We ran SCAN on W3CrO12 (I4mm) (on the lattice of W3MoO12) and found that its calculated energy band gap is 0.00 eV.